Crystal  System  Method  Remark  Result
gaseous Zr(SiMe3)(OMe)3⁺  doublet, cation of: trimethoxo(trimethylsilyl)zirconium  ωB97X-D3(BJ)  -  zero-point energy 6.444 eV
ZB GaAs  vacancy–Se defect pair (V<sub>As</sub>–Se<sub>As</sub>), net spin 1 μB at charge -1 and 0 μB at charge -2, in a metastable form at charge -1  DFT-r2SCAN  one charge is never the lowest (negative U); the same atoms are lower as another defect; it has rearranged away from the named sites; this method missed its lab check  transition level above valence band (-1/-2) 0.46 eV; transition level below conduction band (-1/-2) 0.49 eV